When Cr3VCN in #44 is calculated with HSE06, the average DOS within approximately ±0.2 eV of the Fermi level is 0.397 states/eV per atom.